First-principles data

With r²SCAN, we obtain for a randomly substituted solid solution of Cu0.767Ag0.233AlO2 (R-3m, no. 166) an enthalpy of formation of -2.25 eV/atom. Calculations on an Al-on-Mg substitution in Mg2ZnO3 (P-3m1, no. 164) (in the growth that favours it most) with r²SCAN with HSE06 band edges yield a formation energy with the Fermi level at midgap of -0.07 eV.